compound & symmetry & theory & Vzz(In) [×10²¹ V/m²] & EFG asymmetry parameter η at the In site & magnitude of the In quadrupole coupling constant [MHz] & highest NQR transition frequency for In [MHz] & Vzz(N) [×10²¹ V/m²] & EFG asymmetry parameter η at the N site \\
\hline
Hf₄AuInN₂ & No. 187 & DFT (r2SCAN) & -24.0 & 0.00 & 449 & 74.8 & -0.55 & 0.00 \\